Calculated properties

According to r2SCAN+SOC, Au2InSn4 (R-3m) has a volume of 26 Å³ per atom.
According to HSE06, MgPbP2 (I-42d) (+0.8% uniaxial strain along [001]) has a mean transverse strain of -0.292 %.
At the LDA level, CuV2Se4 (C2/m) (remark: doubtful: it includes the strain energy of another functional's geometry) shows a formation energy of -0.6 eV per atom.
At the r2SCAN level, LaYRe2CSi2 (Cm) shows a density of states within about 0.2 eV of the Fermi level of 0.508 states/eV per atom.